[DFT-PBEsol] MnPb2 (I4/mcm), under +4.5% shear between [110] and [001]: net moment = 0.00 μB/atom
[hybrid DFT (HSE06)] Sr2RuInO6 (Fm-3m) (remark: not the ground state): net moment = 0.30 μB/atom
[DFT (LDA)] Fe3Ag3O4 (R-3m), lattice parameters set to Ag3Au3O4 values: net moment = 1.10 μB/atom
[DFT-PBEsol] Fe2Pd4CuPt (Cmmm), at 12 gigapascals: net moment = 0.93 μB/atom
[DFT (r2SCAN)] FeBe3 (P4/mmm), +1.6% strain along [110], no Poisson relaxation (remark: not the ground state): net moment = 0.00 μB/atom
[MN15-L] alpha-oxygen, at 1.5 gigapascals: net moment = 1.00 μB/atom
[rVV10+SOC] manganese disulfide (R-3m): net moment = 0.98 μB/atom
[DFT (LDA)] Li3RhO4 (Cmmm), +2% (010) biaxial strain: net moment = 0.00 μB/atom
[optB88-vdW+U] Sr6AlFeO2 (Fm-3m), -1.5% strain along [111], no Poisson relaxation: net moment = 0.19 μB/atom
[DFT (LDA)] titanium nitride (P-6m2), lattice parameters set to MoN values: net moment = 0.11 μB/atom
[BLYP] NiCu (I41/amd), on the lattice of AuCu: net moment = 0.25 μB/atom
[hybrid DFT (HSE06)] LiSrCuCl6 (P312): net moment = 0.22 μB/atom
[LDA+U] Cu2SiO4 (I-42d), +0.8% biaxial strain in the (001) plane: net moment = 0.29 μB/atom
[HSE03] CrAu3 (Pm-3m) (remark: not the ground state): net moment = 0.00 μB/atom
[DFT-PBEsol] DyTi2Co2 (I4/mmm), uniaxial strain ε = +0.75% along [100]: net moment = 0.97 μB/atom
[vdW-DF2] PtCoZnGa (F-43m) (remark: not the ground state): net moment = 0.16 μB/atom
[PBEsol+SOC] CoFeSb (P4/nmm): net moment = 1.30 μB/atom
[DFT-PBEsol] Co2In3 (P-3m1): net moment = 0.13 μB/atom
[HSE06+D3(BJ)] PdNO2Cl6 (Cmmm), at 1.5 gigapascals: net moment = 0.10 μB/atom
[TASK] Rb2MnCl5Br (I4mm): net moment = 0.33 μB/atom
[MS0] CrCuTe4 (P2/m): net moment = 0.48 μB/atom
[PBEsol+U] rhombohedral perovskite praseodymium aluminate: net moment = 0.40 μB/atom
[DFT (r2SCAN)] Fe8Co2InSn (I4/mmm): net moment = 2.11 μB/atom
[DFT (r2SCAN)] EuAg5 (F-43m): net moment = 1.22 μB/atom
[hybrid DFT (HSE06)] Nb2Fe3Co (R-3m): net moment = 1.81 μB/atom
[DFT-PBEsol] NbWVO9 (P3m1): net moment = 0.02 μB/atom
[optB86b-vdW] L12 Fe3Ga (Pm-3m): net moment = 1.72 μB/atom
[DFT (LDA)] FeNi4 (Immm): net moment = 0.99 μB/atom; vs lab value: Ni0.8Fe0.2 (alloy, Fm-3m): saturation moment per atom 1 μB
[DFT (LDA)] NaMoCl6 (R-3), uniaxial strain ε = +1% along [0001]: net moment = 0.13 μB/atom
[hybrid DFT (HSE06)] Mg4VO5 (I4/m) (remark: not the ground state): net moment = 0.30 μB/atom
[v2-sregTM] BaMn2PAs (I4mm): net moment = 0.65 μB/atom
[LDA (VWN)] D022 VPd3, -2% (001) biaxial strain: net moment = 0.00 μB/atom